DFT results

compound; space group; case; functional; remark; result
Co3Pd3Ni; R3m; -; r2SCAN; -; "D(E) averaged from about 0.2 eV below to about 0.2 eV above E_F 0.825 states/eV per atom; degree of spin polarisation around E_F -66.14 %; maximum spin magnetic moment on a single atom 2.104 μ_B"
Ca3Ag4Al7; P-1; neutral silver vacancy defect (v_Ag) (6-fold site), 28-atom cell; r2SCAN; -; "mean radial shift ⟨Δr⟩ of the defect's first neighbours (negative if inward) -0.084 Å; largest displacement of a host atom 0.175 Å"
LiIrBi2O6; R3; neutral O vacancy (next to 1 Ir), 30-atom cell, from the pure elements; PBEsol; -; defect formation enthalpy ΔH_f 3.10 eV
Ba4AgIn; P4/mmm; substitutional lead on the silver site (Pb_Ag), 1 in 4; PBEsol; -; substitutional energy -1.20 eV
ZrCuSi; Pnma; Mn substituting for Cu, 1 in 8; r2SCAN+SOC; -; D(E) averaged from about 0.4 eV below to about 0.4 eV above E_F 0.456 states/eV per atom
Sr2MnO3Cl; P4/nmm; (100) surface, 7.7 Å film; r2SCAN; -; CBM depth below vacuum 3.18 eV
RuNbO4; P-421m; (100) surface, 7.2 Å film; HSE06; -; theoretical energy band gap 0.00 eV
AgGe2As3; Cc; (010) surface, 12.2 Å film; PBEsol; doubtful: this method may have relaxed the cell to another structure than the given one; theoretical energy band gap 0.00 eV
Cs2NaScH6; -; (110) film, about 9 Å thick, with Br for the outermost H; PBEsol; -; CBM depth below vacuum 3.70 eV
HgZnSeTe; P3m1; (11-20) surface, 8.6 Å film; HISS; -; theoretical energy band gap 2.06 eV
Sb2SSeI2; Pm; 2D form, 2 layers; TASK; doubtful; CBM depth below vacuum 4.03 eV
YTi2Rh2; I4/mmm; -; PET-OMAD-S (machine-learned potential); -; cell volume per atom 18.5 Å3/atom
ZnPt20Ag15; Cm; -; LDA; -; D(E) averaged from about 0.4 eV below to about 0.4 eV above E_F 0.805 states/eV per atom
Hf6MoAl; I4/mmm; (100) surface, 9.0 Å film; r2SCAN; -; theoretical energy band gap 0.00 eV
BaSrCa2Sn2; Pmn21; -; PET-MAD-S 1.6 (machine-learned potential); -; "Hill-averaged shear modulus G_H 17.96 GPa; modulus of elasticity (Hill average) 45.01 GPa; highest Γ-point phonon frequency of the simulation cell 180.2 cm^-1; mixing energy relative to BaCaSn and SrCaSn in the Pnma structure 3.776 meV per atom; Voigt-Reuss-Hill Poisson ratio ν_VRH 0.253; speed of sound (longitudinal, polycrystalline) 3.636 km s⁻¹"
Mo3Co3Al2; R32; -; MACE-MPA-0 (machine-learned potential); -; lowest zone-center optical phonon frequency (negative if imaginary) 37.85 cm^-1
Nb2MoAl; Ama2; -; PET-OMAD-S (machine-learned potential); -; cell volume per atom 16.2 Å3/atom
La5ZrZn6Sn6; P-31m; middle pair; r2SCAN+SOC; doubtful: it includes the strain energy of another functional's geometry; energy change ΔE on forming the pair from isolated defects -0.312 eV
Cs2KNaAu2As2; Pm; -; HSE06; -; E_form -0.50 eV atom⁻¹
MgTl2MnF6; Fm-3m; -; DD-RSH-CAM; -; "theoretical widest DOS gap near the Fermi level E_F 6.560 eV; theoretical gap between the highest occupied and lowest unoccupied levels 6.560 eV; maximum spin magnetic moment on a single atom 4.569 μ_B"
TiVMoCo; F-43m; neutral antisite cobalt on the molybdenum sublattice (Co_Mo), 32-atom cell, from the pure elements; TM; doubtful: it includes the strain energy of another functional's geometry; defect formation enthalpy ΔH_f -0.09 eV
Y3ZnGa3Ge2; P31m; neutral Y vacancy, 27-atom cell, from the pure elements; PBEsol; -; defect formation enthalpy ΔH_f 2.56 eV
Sr2CoTcO6; I4/m; -; MACE-MPA-0 (machine-learned potential); "not the ground state; without LO-TO splitting"; ω_max(Γ) 614 cm^-1
In3SbTe2 (IST); Immm; (100) surface, 8.6 Å film; SCAN+rVV10; doubtful: it includes the strain energy of another functional's geometry; surface energy 0.48 J/m^2